DFT results

When Mn2ZnGa (space group #123) is calculated with r²SCAN, under hydrostatic pressure, the bulk modulus under hydrostatic pressure is 90 GPa.
When ScAl2CON (space group R-3m) is calculated with r²SCAN, under hydrostatic pressure, the bulk modulus under hydrostatic pressure is 191 GPa.